Computed values

r²SCAN predicts that Cu2S3SeSiZn (No. 7) (temperature: 300) has a lattice thermal conductivity in its best direction at 300 K by the Boltzmann equation in r2SCAN of 6.00 W/(m K), a mean lattice thermal conductivity with one isotope of each element at 300 K by the Boltzmann equation in r2SCAN of 5.72 W/(m K), a share of the heat-carrying phonons' scattering that is by four-phonon collisions at 300 K by the Boltzmann equation in r2SCAN of 12.2 %, a free path beyond which half of the heat is carried at 300 K by the Boltzmann equation in r2SCAN of 169.7 nm, a lattice thermal conductivity along a at 300 K by the Boltzmann equation in r2SCAN of 5.61 W/(m K) and a lattice thermal conductivity along b at 300 K by the Boltzmann equation in r2SCAN of 5.39 W/(m K).

r²SCAN gives GeO4Ti (No. 65) a lattice thermal conductivity in its best direction at 300 K by the Boltzmann equation in r2SCAN of 27.57 W/(m K).

r²SCAN gives yttrium aluminum oxide (YAlO3) (No. 62) a lattice thermal conductivity in its best direction at 300 K by the Boltzmann equation in r2SCAN of 12.27 W/(m K).

Experimentally, CdSe (hexagonal, point group 6mm, P63mc) has a thermal conductivity of 6.2 W/(m K) (single crystal, in the basal plane, 293 K). r²SCAN predicts that sphalerite-type CdSe (temperature: 300, grain: 20) has a lattice thermal conductivity in its best direction at 300 K by the Boltzmann equation in r2SCAN of 8.21 W/(m K), a mean lattice thermal conductivity with one isotope of each element at 300 K by the Boltzmann equation in r2SCAN of 8.44 W/(m K), a share of the heat-carrying phonons' scattering that is by four-phonon collisions at 300 K by the Boltzmann equation in r2SCAN of 37.2 %, a free path beyond which half of the heat is carried at 300 K by the Boltzmann equation in r2SCAN of 191.4 nm, a lattice thermal conductivity along a at 300 K by the Boltzmann equation in r2SCAN of 8.21 W/(m K) and a lattice thermal conductivity along b at 300 K by the Boltzmann equation in r2SCAN of 8.21 W/(m K).

r²SCAN predicts that Li5NbO5 (C2/m) has a lattice thermal conductivity in its best direction at 300 K by the Boltzmann equation in r2SCAN of 6.38 W/(m K).

r²SCAN gives strontium zinc oxide (SrZnO2) (No. 62) a lattice thermal conductivity in its best direction at 300 K by the Boltzmann equation in r2SCAN of 6.50 W/(m K) and a rise in the lattice thermal conductivity in r2SCAN at 300 K with one isotope of each element of 1.1 %.

r2SCAN+rVV10 gives stannite-type CuInS4Zn2 a lattice thermal conductivity in its best direction at 300 K by the Boltzmann equation in r2SCAN of 14.37 W/(m K).

r²SCAN gives GaAl2N3 (Cmc21) (temperature: 300) a lattice thermal conductivity in its best direction at 300 K by the Boltzmann equation in r2SCAN of 116.68 W/(m K), a mean lattice thermal conductivity with one isotope of each element at 300 K by the Boltzmann equation in r2SCAN of 115.36 W/(m K), a share of the heat-carrying phonons' scattering that is by four-phonon collisions at 300 K by the Boltzmann equation in r2SCAN of 1.8 %, a free path beyond which half of the heat is carried at 300 K by the Boltzmann equation in r2SCAN of 675.5 nm, a lattice thermal conductivity along a at 300 K by the Boltzmann equation in r2SCAN of 105.69 W/(m K) and a lattice thermal conductivity along b at 300 K by the Boltzmann equation in r2SCAN of 111.50 W/(m K).